First-principles data

transition-state theory on r²SCAN+rVV10 gives the etch step (*Ge)GeHCl2 + H2O(g) → *GeH + GeHCl2(OH)(g) (H2O breaking the last Ge-Ge back bond) on hydrogen-terminated germanium (111) with one Ge-H bond per top-layer atom (1.25 nm² cell) (remark: this method missed its lab check on barriers) a log10 of the rate of passage through the TS in s⁻¹ per free site from the gas-phase reactant at 1 Torr and 25 °C of -24.8, a log10 of the rate of passage through the TS in s⁻¹ per free site from the gas-phase reactant at 1 Torr and 250 °C of -13.3, a log10 of the rate of passage through the TS in s⁻¹ per free site from the gas-phase reactant at 1 Torr and 600 °C of -7.1, a log10 of the rate constant in s⁻¹ for reaction from the adsorbed state at 25 °C of -20.0, a log10 of the rate constant in s⁻¹ for reaction from the adsorbed state at 250 °C of -7.0 and a log10 of the rate constant in s⁻¹ for reaction from the adsorbed state at 600 °C of -0.2.